DFT results

Ir (fcc) sigma-9 (221)[11̄0] symmetric tilt boundary containing Si, one solute atom per 0.89 nm²
functional: RPBE
remark: only its sign in r2SCAN was checked against measurements
Rice-Wang embrittlement energy per solute atom, signed negative for embrittlers and positive for cohesion enhancers, solute at its lowest-energy site on either fracture surface: -0.80 eV

bare Cu(111) surface, reaction Hf(NMe2)4 → C8H23HfN4* + H* (by C-H scission; Hf(NMe2)4 = tetrakis(dimethylamido)hafnium) at a full inhibitor layer of butyl(dimethylamino)dimethylsilane (bound by SiMe2(nBu)(NMe2) → SiC8H20N* + ½ H2; 1.3 per nm²), 1.48 nm² cell, gas at 10 Pa
functional: transition-state theory on r2SCAN+rVV10
remark: not checked against measurements; with estimated vibrations
Arrhenius activation energy Ea with the adsorbed state as initial state, T = 250 °C: 1.33 eV
log10 of the prefactor of the reaction from the adsorbed state in s⁻¹ at 250 °C: 9.9
log10 of the rate constant from the adsorbed state in s⁻¹ at 250 °C: -3.0
log10 kr (reverse reaction, kr in s⁻¹) at 250 °C: 8.3
log10 of the reactive sticking probability at 250 °C: -14.6

AlN(101̄0) (clean surface), C atom (bonded to 3 H and N; C-N 1.45 Å; one of 2 alike) of intact adsorbed SiH(NMe2)3, coverage 1.08 per nm²
functional: PBEsol ΔSCF on r2SCAN+rVV10 geometries
remark: not checked against measurements; at best metastable, as a reacted form is lower
C 1s CLS (ref.: C bonded to 3 H and N in SiH(NMe2)3 gas): 1.19 eV

niobium-doped P6₃mc ZnO with 2.08% substitution on the zinc sublattice (8.8×10²⁰ dopant atoms/cm³), periodic array of neutral dopants, at the undoped r2SCAN lattice, site symmetry m
functional: r2SCAN
remark: not checked against measurements; another form is close in energy, and other methods may prefer it
mean nearest-neighbour distance of niobium: 1.964 Å
smallest first-neighbour distance around niobium: 1.922 Å
longest Nb nearest-neighbor bond length: 2.024 Å
off-site displacement of the niobium atom: 0.26 Å
magnetic moment per impurity atom: 1.06 μ_B
⟨dNN⟩ of the replaced atom in the pure host: 1.973 Å

Ga₀.₇₅Sc₀.₂₅N in the flat-layer P6_3/mmc-type hexagonal structure (planarity imposed), 4.17% of cation sites occupied by In, stress-free, one quasi-random Ga34Sc12In2N48 cell
functional: r2SCAN+rVV10
average Bader charge per Ga atom: 1.68 e
average Bader charge per Sc atom: 1.90 e
average Bader charge per In atom: 1.64 e
average Bader charge per N atom: -1.73 e

(0001) surface of wurtzite CoO bearing 5.7 bridging OH groups per square nanometre, representing cobalt native oxide, aniline adsorbed, 1.40 nm² cell
functional: transition-state theory on optB88-vdW//r2SCAN+rVV10
remark: not checked against measurements; includes a rearrangement of the surface; this method nearly closes the oxide's gap
activation energy of non-dissociative desorption at 250 °C (Arrhenius): 1.48 eV
log10(k_des/s⁻¹) for molecular desorption at 150 °C: 0.3
log10(k_des/s⁻¹) for molecular desorption at 250 °C: 3.7
log10(k_des/s⁻¹) for molecular desorption at 350 °C: 6.0
log10(k_des/s⁻¹) for molecular desorption at 450 °C: 7.6

amorphous multicomponent oxide with In, Ga and Zn cations in a mole ratio of 1:3:2, In atom (bonded to 5 O; 4.00 Å from the defect) at an O vacancy holding one H (charge +1; as H on metal; the missing O was bonded to 2 In, 1 Ga and 1 Zn; nearest metals Ga at 1.7 Å, In at 2.1 Å, In at 2.6 Å, Zn at 2.6 Å and Ga at 3.7 Å)
functional: LAK on r2SCAN geometries
remark: such values missed their lab check, which had only other elements; a learned potential made the glass
¹¹⁵In quadrupolar coupling constant C_Q: -100 MHz

C₂H₄(ads) on CoSi₂(110) with Co/Si termination
functional: optB88-vdW//rev-vdW-DF2
remark: the same calculation in rev-vdW-DF2 missed its lab check on binding energies
Gibbs adsorption energy within the harmonic approximation at 200 °C and 10 Pa: -0.21 eV
Gibbs adsorption energy within the harmonic approximation at 300 °C and 10 Pa: 0.04 eV
Gibbs adsorption energy within the harmonic approximation at 400 °C and 10 Pa: 0.30 eV

gaseous TiF2(OH), name: difluoro(hydroxo)titanium
functional: ωB97X-D3(BJ)
centre-to-ligand Ti–F distance: 1.789 Å
Ti–O distance: 1.782 Å
F–Ti–F angle: 120 °
F–Ti–O interatomic angle: 120 °

gaseous TaO(NH2)3⁻, doublet, anion of: triamidooxotantalum
functional: ωB97X-D3(BJ)
remark: the ion is at best metastable
zero point energy (ZPE): 2.076 eV

gas-phase dissociative electron attachment e⁻ + α-terpinene → C9H13⁻ (SMILES C[CH]C1=CC=C(C)CC1) + CH3, parent molecule: 1-isopropyl-4-methyl-1,3-cyclohexadiene
functional: PBE0-D3(BJ)//ωB97X-D3(BJ)
remark: not checked against measurements
thermodynamic threshold energy at 0 K: 2.08 eV

formation of the Ta(O)H⁺/O⁻ ion pair in electron collisions with free TaO₂H molecules
functional: PBE0-D3(BJ)//ωB97X-D3(BJ)
remark: not checked against measurements; a ground state's spin is unsure
thermodynamic threshold energy at 0 K: 13.48 eV

polar o-Hf₀.₅Zr₀.₅O₂ with 6.25% of the cations replaced by La and 1.56% of the O sites left vacant as compensation, (111) film at +2% biaxial strain, one quasi-random Hf15Zr15La2O63 cell, uniform polarization reversal with the polar and spacer layers swapping roles
functional: r2SCAN+rVV10
V‡ per cation site: 34.84 Å³
calculated E_gap (at the transition state): 3.94 eV

gaseous ZnEt2(NH3), name: amminediethylzinc
functional: ωB97M-V//ωB97X-D3(BJ)
remark: not checked against measurements
IE_v: 8.02 eV
adiabatic ionisation energy: 7.22 eV

4H-SiC, Ti_C defect, 4H polytype, hexagonal (h) C site, charge +2, Ti relaxed off the site, like an interstitial beside a vacancy
functional: PBEsol
remark: from a small supercell, whose images affect the defect strongly
on-site force constant of Ti along the softest direction: 19.6 eV/Å²
Ti self-force constant in the principal direction of intermediate stiffness: 27.0 eV/Å²
largest eigenvalue of the on-site force-constant matrix of Ti: 30.3 eV/Å²

amorphous multicomponent oxide with In, Ga and Zn cations in a mole ratio of 2:2:1, In atom (bonded to 6 O at 2.10 to 2.36 Å), defect-free, quenched sample 5
functional: r2SCAN with semicore states
remark: such values missed their lab check, which had only other elements; a learned potential made the glass
¹¹⁵In quadrupolar coupling constant C_Q: 129 MHz

reaction RuCl₄(g) + e⁻ → RuCl₃⁻(g) + Cl(g)
functional: PBE0-D3(BJ)//ωB97X-D3(BJ)
remark: not checked against measurements; a ground state's spin is unsure
thermodynamic threshold energy at 0 K: -1.15 eV

gas-phase dissociative ionization e⁻ + PhNMe2 → C8H10N (SMILES [CH2]N(C)c1ccccc1) + H⁺ + 2 e⁻, parent molecule: N,N-dimethylaniline
functional: PBE0-D3(BJ)//ωB97X-D3(BJ)
thermodynamic threshold energy at 0 K: 17.31 eV

dissociative electron capture by gaseous TiF₄(OH₂) to form the TiF₄⁻ anion and neutral H₂O
functional: PBE0-D3(BJ)//ωB97X-D3(BJ)
remark: not checked against measurements
thermodynamic threshold energy at 0 K: -1.13 eV

NbH2Cp adsorbed on Si-terminated NbSi2(10-12)
functional: r2SCAN+rVV10//rev-vdW-DF2
remark: the same calculation in rev-vdW-DF2 missed its lab check; the surface itself rearranges
formation energy, ΔE_form, using solid Nb, CH₄ gas and H₂ gas as references: 3.04 eV

amorphous Al2O3 with 7.2 OH per nm², surface Al atom (bonded to 4 O, and to O of the adsorbate; 1.5 Å below the adsorbate-free surface's top heavy atom) beside reacted HCHO (turned into CH3O2 (with OH from the slab, on Al)), coverage 0.90 per nm²
functional: PBEsol ΔSCF on r2SCAN+rVV10 geometries
remark: one small patch, and a learned potential made the glass; the surface is metastable, as it has a lower form; other products may be lower
Al 2p3/2 binding energy shift relative to the substrate peak: 0.45 eV

amorphous multicomponent oxide with In, Ga and Zn cations in a mole ratio of 2:1:2, O atom (bonded to 1 In and 2 Zn; to 2 In and 1 Zn without the defect; 2.83 Å from the defect) at an O vacancy holding two H (charge 0; as two H on metals; the missing O was bonded to 1 In, 1 Ga and 2 Zn; nearest metals Zn at 2.0 Å, Zn at 2.0 Å, Ga at 2.5 Å, In at 2.8 Å and Zn at 3.1 Å)
functional: r2SCAN
remark: such values missed their lab check; a learned potential made the glass; includes a lasting rearrangement of the glass
¹⁷O C_Q: 3.61 MHz
EFG asymmetry parameter η: 0.79

amorphous multicomponent oxide with In, Ga and Zn cations in a mole ratio of 1:3:6, O atom (neighbours Zn at 1.90 Å (which has 4 O), Zn at 1.91 Å (4 O), In at 2.00 Å (4 O); 3.73 Å from the defect) at an O vacancy (charge +2; the missing O was bonded to 1 Ga and 2 Zn; nearest metals Ga at 1.8 Å, Zn at 2.6 Å, Zn at 3.0 Å, Zn at 3.3 Å and Zn at 3.5 Å), 1 eV broadening, energy scale calibrated to ZnO's measured peak
functional: r2SCAN with a full core hole
remark: not checked against measurements; a learned potential made the glass; includes a lasting rearrangement of the glass
O K-edge absorption intensity at the top of peak 1 of 4 (as a cross section): 1.03 Mb
σ_abs at O K-edge peak 2 of 4: 1.03 Mb
peak absorption cross section σ_peak at the oxygen K edge (3rd peak out of 4): 0.41 Mb
photoabsorption cross-section σ at O K-edge peak 4 of 4: 0.38 Mb

LiAl intermetallic (space group Fd3̄m, No. 227), Alᵢ defect
functional: PBEsol
remark: not checked against measurements; its lowest form is Al on Li's site plus Li interstitial
binding energy (Al on Li's site and Li interstitial, positive = bound): 0.13 eV

Ti-doped polar orthorhombic HfO₂ (Pca2₁) with Ti on 6.25% of cation sites, (111) film at -2% biaxial strain, one quasi-random Hf30Ti2O64 cell
functional: LDA
remark: not checked against measurements
mean strain-clamped static permittivity, electronic plus ionic: 21.4
static relative permittivity εr along the film normal at constant strain: 23.0
mean optical dielectric constant: 5.34
εa at fixed strain (static, long axis): 19.3
strain-clamped static dielectric constant εbb: 23.6
static dielectric constant along the polar c axis at fixed strain: 21.3

V_N defect in the interface region of Al₂O₃ on GaN(0001), 1.5 Å into the GaN from interface 1, the Ga face, (0001), of GaN against Al2O3, at a site bonded to 4 Ga
functional: TASK
remark: one site in one model; shallow levels aren't counted; the defect moves or rebonds away from this site; includes a wider rearrangement of the stack
charge state with minimum formation energy at the GaN VBM: 3 e
lowest-energy charge state with the Fermi level at the GaN CBM: -1 e

single gas-phase pair of neutral C and I atoms, lowest electronic state found, spin-unrestricted
functional: scalar-relativistic r2SCAN
remark: the basis may hold a barely bound electron too tightly
⟨S²⟩ at 0.15 Å: 0.79

wurtzite GaN (space group P63mc), O on N's site next to Sn on Ga's site, charge 0
functional: r2SCAN
q_Bader(Ga) averaged over 2 atoms 2.2 Å from the defect center: 1.64 e
Bader partial charge q on one gallium atom lying 2.3 Å from the defect center: 1.66 e
q_Bader(N) averaged over 2 atoms 2.9 Å from the defect center: -1.61 e
q_Bader(N) averaged over 2 atoms 3.0 Å from the defect center: -1.62 e
Bader partial charge q on one gallium atom lying 3.1 Å from the defect center: 1.61 e
q_Bader(N) averaged over 2 atoms 3.2 Å from the defect center: -1.61 e

the Σ3 (33-2)/(-1 -1 14)[1-10] asymmetric tilt grain boundary in bcc W
functional: r2SCAN
remark: not checked against measurements
separation energy per unit area with respect to the crystal's relaxed free surfaces: 6.49 J/m2
work of separation of the perfect crystal along the grain boundary planes: 8.17 J/m2

wet-etch reaction in which aqueous F⁻ breaks the Ge-H bond of a Ge(SiH₃)(OH)₂-H cluster modeling SiGe, 3 further explicit waters, etchant at 1 mol/L, associative path
functional: PBE0-D3(BJ)/SMD//B3LYP-D4
remark: this method missed its lab check
Gibbs free energy of the reactant complex relative to the separated reactants at 25 °C: 21.5 kJ/mol
Gibbs free energy change at 25 °C from the separated reactants to transition state 1 (Ge-F bond-forming step): 45.8 kJ/mol
free energy of intermediate 1 (adduct) at 25 °C with respect to the separated reactants: 40.7 kJ/mol
ΔG(separated reactants → Int2) at 25 °C, with the bond cleaved and a new substituent on the central atom: 125.1 kJ/mol
G(product complex) − G(separated reactants) at 25 °C: 16.6 kJ/mol

InGaZnO4 (space group P2/m), Hf on In's site next to a vacancy of Zn, Ga and Zn ordered in rows, charge 0, spin 1/2, on the In site with 6 O at a mean 2.19 Å, about C1 symmetry, nucleus: O with 1 Ga at 1.89 Å and 1 Zn at 1.99 Å, with the most spin
functional: HSE06
remark: this charge is never the stable one
¹⁷O hyperfine coupling (Axx + Ayy + Azz)/3: -47.2 MHz
axial component of the ¹⁷O hyperfine tensor, (A∥ − A_iso)/2: -128 MHz
¹⁷O quadrupolar coupling constant CQ: -13.9 MHz
EFG asymmetry parameter η: 0.41
site spin magnetisation (Voronoi-cell integration): 0.858 electrons
s-projected spin magnetization within the atom's PAW sphere: 0.012 electrons

pristine Ru(0001), C atom (in C12H13Ru; bonded to H, 2 C and Ru; C-C 1.44 to 1.52 Å, C-Ru 2.19 Å) of reacted (benzene)(1,3-cyclohexadiene)ruthenium (split into C12H13Ru (on Ru) and H (on Ru)), coverage 0.99 per nm²
functional: r2SCAN ΔSCF on r2SCAN+rVV10 geometries
remark: its lab check passed, but had no case like this; other products may be lower
C 1s BE (vs. EF, one-point calibration to experiment): 283.76 eV